Formula  Space group  Method  Remark  Volume [Å³/atom]
TiSiC2  R3m  rev-vdW-DF2  -  11.7
Ru2CaBGe2  P4/mmm, #123  SOGGA  -  15.4
SnIrMn2  F-43m, #216  PET-OMat-S (machine-learned potential)  not the ground state  15.8
AuCa2  Cmce, #64  r²SCAN+SOC  -  34.0